Sc2GeS (R-3m, No. 166), (10-10)-oriented surface, d_slab = 4.3 Å
functional: r²SCAN
average nearest-neighbor distance ⟨d_NN⟩: 2.587 Å
slab thickness between the outermost nuclei: 3.546 Å
smallest interatomic separation: 2.509 Å